divacancy formed by removing one Mo atom and an adjacent S atom from a freestanding 2H-MoS2 monolayer was studied in hybrid DFT (HSE06) (remark: the spin is unsure; such sites, shapes and spins missed their lab check), where its net spin moment (charge -2) equals 0.0 μB.
an O vacancy with 2 Al occupying the place of 2 neighboring Hf in the interfacial region of amorphous HfO2 on amorphous In2O3 (a-HfO2 side of interface 1, d = 1.0 Å) was studied in hybrid DFT (HSE06) (remark: one site in one model), where its net spin moment (charge state +1) equals 1 μB and its largest Hirshfeld spin of one atom, on O (charge state +1) equals 0.69 μB.
Within hybrid DFT (HSE06), intralayer interstitial Co in free-standing monolayer WSe2 (2H phase) (remark: the same atoms are lower as another defect; the spin is unsure; such sites, shapes and spins missed their lab check) is found to have a net spin moment (charge +1) of 2 μB.
hydrogen interstitial close to the amorphous SiO2/amorphous InGaZnO4 interface (site in a-SiO2 at 0.6 Å from interface no. 2, bound to 1 O in the +1 state and to 1 Si in the -1 state) was studied in hybrid DFT (HSE06) (remark: one site in one model; its depth differs with its charge), where its net spin moment (charge state -1) equals 0.00 μB, its length of the H atom's shortest bond, to Si (charge state -1) equals 1.448 Å and its intrinsic atomic orbital (IAO) charge of the H atom (charge state -1) equals -0.17 e.
single Pt vacancy in a freestanding 1T-PtS2 monolayer was studied in hybrid DFT (HSE06) (remark: such sites, shapes and spins missed their lab check), where its net spin moment (charge +1) equals 1 μB, its net spin moment (charge 0) equals 0.0 μB, its net spin moment (charge -1) equals 1 μB and its net spin moment (charge -2) equals 0.0 μB.
Within hybrid DFT (HSE06), a-ZrO2/a-Al2O3 interface with a nearby oxygen vacancy (a-ZrO2 side, 1.7 Å from interface 2, local coordination 1 Al + 2 Zr) (remark: one site in one model; the carrier is trapped on other atoms nearby) is found to have a net spin moment (charge state +1) of 1 μB, a shortest distance across the vacancy, Al-Zr (charge state +1) of 3.41 Å and a largest Hirshfeld spin of one atom, on Zr (charge state +1) of 0.37 μB.
Within hybrid DFT (HSE06), a Si dangling bond (backed by two Ge and one Si) with added H near the interface of HfO2/SiO2 on Si0.75Ge0.25(001) strained to Si (0.6 Å into Si0.75Ge0.25 from interface 4, bottom Si0.75Ge0.25 (001) face / SiO2) (remark: one site in one model) is found to have a net spin moment (charge state 0) of 0.00 μB.
Within hybrid DFT (HSE06), an O vacancy near the interface of SiO2 on Si0.75Ge0.25(001) strained to Si (2.1 Å from interface 2 in a-SiO2, coordinated by 2 Si) (remark: one site in one model) is found to have a net spin moment (charge state 0) of 0.00 μB and a shortest distance across the vacancy, Si-Si (charge state 0) of 2.56 Å.
Within hybrid DFT (HSE06), an N dangling bond (back-bonded to two Ga and one Al) near the Al2O3/Al0.25Ga0.75N(0001) interface (N-face Al0.25Ga0.75N(000-1)/Al2O3, interface no. 2, 1.3 Å on the Al0.25Ga0.75N side) (remark: one site in one model) is found to have a net spin moment (charge state 0) of 1 μB, a length of the N atom's shortest bond, to Al (charge state 0) of 1.893 Å, an intrinsic atomic orbital (IAO) charge of the N atom (charge state 0) of -0.63 e and a largest Hirshfeld spin of one atom, on N (charge state 0) of 0.75 μB.
Within HSE06+D3(BJ), a Mo vacancy near the interface of h-BN on monolayer MoS2 (3.1 Å into monolayer MoS2 from interface 2, site bonded to 6 S) (remark: one site in one model; a broken-symmetry spin state) is found to have a net spin moment (charge state 0) of 0.00 μB, a shortest distance across the vacancy, S-S (charge state 0) of 2.05 Å and a largest Hirshfeld spin of one atom, on Mo (charge state 0) of 0.54 μB.
Within hybrid DFT (HSE06), a-Al2O3/a-InGaZn4O7 interface with a nearby oxygen vacancy (at a depth of 6.7 Å in amorphous InGaZn4O7 from interface 2, with 1 Ga, 1 In and 1 Zn nearest neighbors) (remark: one site in one model) is found to have a net spin moment (charge state +2) of 0.00 μB and a shortest distance across the vacancy, Ga-Zn (charge state +2) of 3.20 Å.
Within hybrid DFT (HSE06), H atom occupying the N lattice site of a freestanding h-BN single layer (remark: such sites, shapes and spins missed their lab check) is found to have a net spin moment (charge +2) of 0.0 μB, a distance from the H atom to its nearest neighbour, B (charge +2) of 1.49 Å, a Bader charge of the H atom (charge +2) of -0.56 e, a net spin moment (charge +1) of 1 μB, a distance from the H atom to its nearest neighbour, B (charge +1) of 1.22 Å and a Bader charge of the H atom (charge +1) of -0.62 e.
Within hybrid DFT (HSE06), a-HfO2/a-In3GaZn2O8 interface with a nearby oxygen vacancy (at a depth of 0.4 Å in amorphous HfO2 from interface 1, with 2 Hf, 1 In and 1 Zn nearest neighbors) (remark: one site in one model) is found to have a net spin moment (charge state +2) of 0.00 μB and a shortest distance across the vacancy, Zn-In (charge state +2) of 3.26 Å.
Within hybrid DFT (HSE06), H interstitial near the Ge(001) interface with GeO2 (6.3 Å into Ge from interface 1, 2 Ge bonds at q = +1, 1 Ge bonds at q = -1) (remark: one site in one model) is found to have a net spin moment (charge state 0) of 1 μB, a length of the H atom's shortest bond, to Ge (charge state 0) of 1.626 Å, an intrinsic atomic orbital (IAO) charge of the H atom (charge state 0) of -0.11 e and a largest Hirshfeld spin of one atom, on Ge (charge state 0) of 0.25 μB.
Within hybrid DFT (HSE06), a Si dangling bond (backed by three O) with Sb in place of the Si near the interface of SiO2 on Si(001) (a-SiO2 side of interface 1, d = 3.1 Å) (remark: one site in one model) is found to have a net spin moment (charge state 0) of 0.00 μB, a length of the Sb atom's shortest bond, to O (charge state 0) of 1.924 Å and an intrinsic atomic orbital (IAO) charge of the Sb atom (charge state 0) of 1.58 e.
Within hybrid DFT (HSE06), intralayer interstitial H in free-standing monolayer MoTe2 (2H phase) (remark: such sites, shapes and spins missed their lab check) is found to have a net spin moment (charge +1) of 0.0 μB, a distance from the H atom to its nearest neighbour, Mo (charge +1) of 1.99 Å, a Bader charge of the H atom (charge +1) of -0.36 e, a net spin moment (charge 0) of 1 μB, a distance from the H atom to its nearest neighbour, Mo (charge 0) of 1.87 Å and a Bader charge of the H atom (charge 0) of -0.31 e.
Within hybrid DFT (HSE06), a regular As-As bond with added 2 H near the interface of Al2O3 on As-terminated In0.5Ga0.5As(001) (d = 1.2 Å into In0.5Ga0.5As, interface 1: upper As-term. In0.5Ga0.5As(001)/Al2O3) (remark: one site in one model) is found to have a net spin moment (charge state 0) of 0.00 μB.
V_O with added H near the a-Al2O3/a-InGaZnO4 interface (a-Al2O3 side of interface 1, d = 2.0 Å) was studied in hybrid DFT (HSE06) (remark: one site in one model; the passivant doesn't stay bonded at the defect; its depth differs with its charge), where its net spin moment (charge state +3) equals 0.00 μB, its length of the H atom's shortest bond, to O (charge state +3) equals 0.990 Å and its intrinsic atomic orbital (IAO) charge of the H atom (charge state +3) equals 0.38 e.
Within hybrid DFT (HSE06), V_O with added H near the a-HfO2/a-Al2O3 interface (a-Al2O3 side of interface 1, d = 0.1 Å) (remark: one site in one model) is found to have a net spin moment (charge state -1) of 0.00 μB, a length of the H atom's shortest bond, to Al (charge state -1) of 1.637 Å and an intrinsic atomic orbital (IAO) charge of the H atom (charge state -1) of -0.28 e.
an O vacancy with added F near the interface of amorphous HfO2 on monolayer WSe2 (a-HfO2 side of interface 1, d = 2.0 Å) was studied in HSE06+D3(BJ) (remark: one site in one model), where its net spin moment (charge state +1) equals 0.00 μB, its length of the F atom's shortest bond, to Hf (charge state +1) equals 1.941 Å and its intrinsic atomic orbital (IAO) charge of the F atom (charge state +1) equals -0.53 e.
Within hybrid DFT (HSE06), interstitial C near the SiO2/4H-SiC interfaces on both polar faces (4H-SiC(000-1)/a-SiO2, C face, interface 2, 0.9 Å into a-SiO2, with 2 O + 1 Si nearest neighbours in charge state +1 and 2 O + 2 Si in charge state -2) (remark: one site in one model; the defect moves or rebonds away from this site) is found to have a net spin moment (charge state -2) of 0.00 μB, a length of the C atom's shortest bond, to O (charge state -2) of 1.418 Å and an intrinsic atomic orbital (IAO) charge of the C atom (charge state -2) of -0.16 e.
defect complex of N_O and H near the interface of amorphous HfO2 on amorphous InGaZn4O7 (a-InGaZn4O7 side of interface 1, d = 2.7 Å) was studied in hybrid DFT (HSE06) (remark: one site in one model), where its net spin moment (charge state 0) equals 0.00 μB.
interstitial H near the interface of amorphous HfO2 on amorphous InGaZnO4 (0.3 Å into the amorphous HfO2 from interface 1, bonded to 1 O at charge +1, bonded to 1 In + 1 Zn at charge -1) was studied in hybrid DFT (HSE06) (remark: one site in one model), where its net spin moment (charge state +1) equals 0.00 μB, its length of the H atom's shortest bond, to O (charge state +1) equals 0.975 Å and its intrinsic atomic orbital (IAO) charge of the H atom (charge state +1) equals 0.38 e.
Within hybrid DFT (HSE06), a near-interface Si vacancy in a pseudomorphic Si0.5Ge0.5/Si(001) heterostructure (Si0.5Ge0.5 side of interface 1, d = 2.1 Å, NN = 2 Ge + 2 Si) (remark: one site in one model) is found to have a net spin moment (charge state -2) of 0.00 μB and a shortest distance across the vacancy, Si-Ge (charge state -2) of 2.60 Å.
Within hybrid DFT (HSE06), Si dangling bond with two N and one O back bonds near the Si(001)/Si2N2O interface (a-Si2N2O side of interface 2, d = 3.4 Å) (remark: one site in one model) is found to have a net spin moment (charge state 0) of 1 μB, a length of the Si atom's shortest bond, to O (charge state 0) of 1.671 Å, an intrinsic atomic orbital (IAO) charge of the Si atom (charge state 0) of 1.22 e and a largest Hirshfeld spin of one atom, on Si (charge state 0) of 0.57 μB.
Within hybrid DFT (HSE06), oxygen vacancy near the HfO2/Si(001) interface (interface 1: HfO2/top Si(001) face, depth into amorphous HfO2: 6.5 Å, site coordination: 3 Hf) (remark: one site in one model) is found to have a net spin moment (charge state +2) of 0.00 μB and a shortest distance across the vacancy, Hf-Hf (charge state +2) of 3.58 Å.
Within hybrid DFT (HSE06), an O vacancy near the interface of monoclinic HfO2(001) on amorphous SiO2 (5.9 Å into monoclinic HfO2 from interface 1, site bonded to 3 Hf) (remark: one site in one model) is found to have a net spin moment (charge state -2) of 0.00 μB and a shortest distance across the vacancy, Hf-Hf (charge state -2) of 3.12 Å.
Within hybrid DFT (HSE06), a-HfO2/a-InGa3Zn2O8 interface with a nearby oxygen vacancy (a-HfO2 side, 2.0 Å from interface 1, local coordination 3 Hf + 1 Zn) (remark: one site in one model) is found to have a net spin moment (charge state 0) of 0.00 μB and a shortest distance across the vacancy, Hf-Zn (charge state 0) of 2.91 Å.
a vacancy on an inner site of N in free-standing monolayer WSi2N4 was studied in hybrid DFT (HSE06) (remark: such sites, shapes and spins missed their lab check), where its net spin moment (charge +1) equals 0.0 μB, its net spin moment (charge 0) equals 1 μB, its net spin moment (charge -1) equals 2 μB and its net spin moment (charge -2) equals 1 μB.
a Si dangling bond (backed by two Si and one O) near the interface of HfO2/SiO2 on Si(001) (model 2) (0.6 Å into the Si from interface 1, the upper (001) face of Si against SiO2) was studied in hybrid DFT (HSE06) (remark: one site in one model), where its net spin moment (charge state +1) equals 0.00 μB, its length of the Si atom's shortest bond, to O (charge state +1) equals 1.605 Å and its intrinsic atomic orbital (IAO) charge of the Si atom (charge state +1) equals 0.85 e.
an O vacancy near the interface of amorphous Al2O3 on amorphous InGa3Zn2O8 (0.4 Å into the amorphous Al2O3 from interface 2, at a site bonded to 2 Al + 1 Ga + 1 In) was studied in hybrid DFT (HSE06) (remark: one site in one model), where its net spin moment (charge state +1) equals 1 μB, its shortest distance across the vacancy, Al-Ga (charge state +1) equals 3.10 Å and its largest Hirshfeld spin of one atom, on Al (charge state +1) equals 0.26 μB.
Within RPBE-D3(0) on r²SCAN+rVV10 geometries, one O2 molecule on free-standing single-layer graphene with one N-substituted nanopore (six C atoms of one ring removed, 6 edge C → N) (at the saddle point for passage through the sheet) is found to have a net spin moment of 2 μB.